formula & symmetry & theory & mean atomic volume [A^3/atom] \\
\hline
Ba3SiO & #74 & hybrid DFT (HSE06) & 30.7 \\
AlSc2N3 & #71 & BEEF-vdW & 10.6 \\
WRu2Ni & P4/mmm & MACE-MPA-0 (machine-learned potential) & 13.5 \\
VZrN2 & #51 & r²SCAN+D3(BJ) & 10.5 \\